Simulation summary

r2SCAN+D4 gives Bi4As2Se3 in P-3m1 a magnetization M of 0.00 Bohr magnetons per atom.
r²SCAN predicts that Ti3Ta3Mn6Ge5Si in Amm2 has a magnetization M of 0.91 Bohr magnetons per atom.